| formula | system | theory | formation energy with Fermi level at valence band top (charge +3) [eV] | formation energy with Fermi level at valence band top (charge +2) [eV] | formation energy with Fermi level at valence band top (charge 0) [eV] | formation energy with Fermi level at valence band top (charge -1) [eV] |
|---|---|---|---|---|---|---|
| monoclinic calcium gallate | N atom occupying an O lattice site, Wyckoff 4e, fractional coordinates (0.14, 0.74, 0.07), defect formation energy minimized over allowed chemical potentials | r²SCAN with HSE06 band edges | -1.43 | -0.48 | 2.40 | 5.33 |